## Ca4HfN4 (space group P-1), -2% biaxial strain in the (100) plane
PET-OMat-S (machine-learned potential) results
atomic volume: 16.7 Å³ per atom

## BaLaBiCl8 (space group C2)
DFT (PBEsol) results
calculated smallest valence-to-conduction band gap at the same k-point: 3.135 eV

## AlBN2 (space group P-6m2)
DFT (LDA) results
atomic volume: 11.9 Å³ per atom

## Sn3SiO8 (space group R-3)
DFT (PBEsol) results
formation enthalpy: -1.88 eV per atom

## GdCuPbSe3 (space group Pnma)
PBE+U results
lattice parameter a: 10.79 angstrom
length of lattice vector b: 4.100 angstrom
lattice constant c: 13.68 angstrom

## ReMoO6 (space group P4mm)
PET-MAD-S 1.6 (machine-learned potential) results
frequency of the lowest Γ-point optical mode (negative values denote imaginary frequencies): -29.30 cm-1

## Sn2SSe3, atomically thin sheet
DFT (PBEsol) results
remark: doubtful
E_vac − E_VBM: 5.99 eV

## LaCu2Si2 (space group I4/mmm)
DFT (r2SCAN) results
frequency of the lowest Γ-point optical mode (negative values denote imaginary frequencies): 92.99 cm-1